Simulation summary

formula & space group & functional & result \\
\hline
SrV3In5 & P-1 & DFT (r2SCAN) & crystal density 6.25 g/cm^3; signed distance to the hull of all other phases (positive above) 83 meV/atom; cohesive energy of the solid 3.26 eV per atom; total DOS at the Fermi energy 0.61 per eV per atom \\
LaBiRuO$_{5}$ & Pbcn & r2SCAN+rVV10 & crystal density 8.45 g/cm^3; signed distance to the hull of all other phases (positive above) 28 meV/atom; cohesive energy of the solid 5.53 eV per atom; total DOS at the Fermi energy 0.14 per eV per atom \\
MnNiAl2 & P4/mmm & DFT (r2SCAN) & crystal density 5.45 g/cm^3; signed distance to the hull of all other phases (positive above) 10 meV/atom; total DOS at the Fermi energy 0.45 per eV per atom \\
CdMoS$_{2}$ & P$\bar{6}$m2 & DFT (r2SCAN) & crystal density 5.55 g/cm^3; cohesive energy of the solid 3.81 eV per atom; total DOS at the Fermi energy 0.326 per eV per atom \\
In$_{2}$SnO$_{5}$ & Pbcn & r2SCAN+rVV10 & crystal density 6.98 g/cm^3; signed distance to the hull of all other phases (positive above) 127 meV/atom; cohesive energy of the solid 4.67 eV per atom \\
CuSn$_{2}$Bi$_{3}$ & P3 & r2SCAN+rVV10 & crystal density 8.26 g/cm^3; signed distance to the hull of all other phases (positive above) 42 meV/atom; cohesive energy of the solid 3.08 eV per atom; total DOS at the Fermi energy 0.13 per eV per atom \\
NbTc$_{2}$Sb & Fm$\bar{3}$m & DFT (r2SCAN) & crystal density 10.52 g/cm^3; cohesive energy of the solid 5.63 eV per atom; total DOS at the Fermi energy 0.124 per eV per atom \\
NiZnP & Pnma & r2SCAN+rVV10 & crystal density 6.70 g/cm^3; cohesive energy of the solid 3.67 eV per atom; total DOS at the Fermi energy 0.399 per eV per atom \\